DFT results

Crystal  Symmetry  Case  Theory  Remark  Surface energy per unit area [J/m^2]  measured
Fe4Ni  I4/m, no. 87  (110)-oriented surface, d_slab = 13.5 Å  r2SCAN+rVV10  doubtful: it includes the strain energy of another functional's geometry  3.0  -
Nb2AsP  Imm2, no. 44  (010)-oriented surface, d_slab = 5.1 Å  optB88-vdW  doubtful: it includes the strain energy of another functional's geometry  2.6  -
ZrTiO4  C2/m, no. 12  (110)-oriented surface, d_slab = 7.3 Å  PBEsol  -  0.6  -
CoFe  Cmmm, no. 65  (010)-oriented surface, d_slab = 16.0 Å  RPBE  doubtful: it includes the strain energy of another functional's geometry  2.2  -
Cs4PBr  R-3m, no. 166  (11-20)-oriented surface, d_slab = 6.2 Å  PET-OMat-S (machine-learned potential)  -  0.1  -
cubic NbC  -  (001)-oriented surface, d_slab = 11.1 Å  r2SCAN  -  1.5  NbC (Fm-3m): mean surface energy = 2.35 J/m²
SnGe2SeTe2  P3m1, no. 156  (11-20)-oriented surface, d_slab = 6.3 Å  PBEsol  -  0.4  -
AlN  F-43m, no. 216  (110)-oriented surface, d_slab = 7.8 Å  MACE-MPA-0+D3(BJ) (machine-learned potential)  -  2.6  -